According to DFT (PBEsol), a (1 1 0) slab of HgSnS2 (P-1, no. 2) (9.2 Å thick) has a work function Φ of 4.82 eV.
At the r2SCAN meta-GGA level, a (1 0 0) slab of WSi2C3 (Imm2, no. 44) (6.1 Å thick) shows a work function Φ of 4.70 eV.
At the AM05 level, a (1 0 1) slab of CoW2 (I4/mcm, no. 140) (9.2 Å thick) shows a work function Φ of 4.22 eV.
According to r²SCAN+SOC, the (100) surface of MoPd2 (Cmcm) (4.1 Å film) has a work function Φ of 5.17 eV.
According to r2SCAN meta-GGA, a (101) film of Sr3Co2O4Cl2 (about 8 Å thick, with Fe for the outermost Co) (remark: doubtful) has a work function Φ of 3.45 eV.
At the HSE03 level, a (0001)-oriented film of Cr3N2 (slab thickness of about 7 Å) shows a work function Φ of 5.68 eV.
According to r²SCAN+D3(BJ), a 2D sheet of VMo2S3Se3 (Cm, no. 8) (layer count 2) (remark: doubtful) has a work function Φ of 5.61 eV.
At the v2-sregTM level, a (1 1 0) slab of Zn4CoHf5 (P4/mmm, no. 123) (9.1 Å thick) shows a work function Φ of 4.35 eV.
According to MS-PBEl, a (1 1 0) slab of CrMo (Pm-3m, no. 221) (8.4 Å thick) has a work function Φ of 4.56 eV.
According to r2SCAN meta-GGA, a 2D sheet of PdMnTe2 (R3m, no. 160) (layer count 2) (remark: doubtful) has a work function Φ of 5.00 eV.
According to r2SCAN meta-GGA, a (1 1 0) slab of Al4PdY5 (P4/mmm, no. 123) (5.0 Å thick) has a work function Φ of 3.02 eV.
According to r2SCAN meta-GGA, a (110)-oriented film of Cu2La (slab thickness of about 13 Å) has a work function Φ of 3.13 eV.
At the DFT-LDA level, a (0 0 1) slab of AlAu2 (I41/amd, no. 141) (11.4 Å thick) shows a work function Φ of 4.66 eV.
According to HSE06 hybrid DFT, the (11-20) surface of ZrTi2VN4 (R-3m) (4.5 Å film) has a work function Φ of 3.08 eV.
At the PBEsol+SOC level, a (0001)-oriented film of Sn3Cu2 (about 13 Å thick, with indium in place of the outermost tin) shows a work function Φ of 4.05 eV.
According to r2SCAN meta-GGA, a (10-11) slab of Au3Y2Ca2 (R-3m, no. 166) (8.5 Å thick) has a work function Φ of 2.89 eV.